formula	symmetry	system	theory	remark	result
GaInO4Zn	#10	substitutional vanadium impurity at the Ga site, cation-ordered cell, M = 0 μB at charge +2, M = 1 μB at charge +1	HISS	from an extrapolated curve; such barriers missed their lab check, and real ones can be far lower	classical capture barrier from the configuration-coordinate curves (electron capture at charge +2) 0.23 eV
MgO	Fm-3m	P on O's site, net spin 1 μB at charge +4 and 0 μB at charge +3	HISS	it has rearranged away from the named sites; one charge is never the lowest (negative U); an unsure charge correction; such barriers missed their lab check, and real ones can be far lower	classical capture barrier from the configuration-coordinate curves (hole capture at charge +3) 0.06 eV; Marcus capture barrier (hole capture at charge +3) 0.04 eV
GaN	-	Mo_Ga, spin magnetic moments of 1 and 2 μB in charge states +2 and +1, respectively	DD-r2SCAN	from an extrapolated curve; such barriers missed their lab check, and real ones can be far lower	classical capture barrier from the configuration-coordinate curves (hole capture at charge +1) 0.22 eV
alpha-Al2O3	-	Vac_O, spin magnetic moments of 0 and 1 μB in charge states 0 and -1, respectively	r²SCAN	one charge is never the lowest (negative U); from an extrapolated curve; such barriers missed their lab check, and real ones can be far lower	classical capture barrier from the configuration-coordinate curves (electron capture at charge 0) 0.39 eV; Marcus capture barrier (electron capture at charge 0) 0.38 eV